compound & space group & system & method & formation energy of the defect with the Fermi level at mid-gap, under growth conditions that favour it [eV] \\
\hline
YBiO$_{3}$ (yttrium bismuth oxide) & #161 & $\mathrm{Na_{Y}}$ center & the study of a defect (r2SCAN, against HSE06's band edges) & -0.28 \\